Sr4SiGe3 (Pmm2, No. 25), Pb on the Ge site (PbGe) (site 3 of 3), site fraction 1/12; DFT (PBEsol); electronic density of states near the Fermi level (within about 0.4 eV): 0.433 states/eV per atom
Fe4LaSr3O12 (Im-3m, No. 229), neutral La on the Sr site (LaSr), supercell size: 40 atoms; HSE06 hybrid DFT; electronic density of states near the Fermi level (within about 0.4 eV): 0.080 states/eV per atom; cell spin magnetic moment: 35 μB; largest atomic spin magnetic moment: 3.821 μB
Al3CuPt2 (P-4m2, No. 115), neutral Al vacancy (VAl) (next to 5 Al, 1 Cu and 4 Pt), supercell size: 24 atoms; r2SCAN meta-GGA; electronic density of states near the Fermi level (within about 0.4 eV): 0.371 states/eV per atom
MoNbTa2Se8 (P-6m2, No. 187), neutral Se vacancy (VSe) (site 1 of 4), supercell size: 36 atoms; rVV10; electronic density of states near the Fermi level (within about 0.4 eV): 0.656 states/eV per atom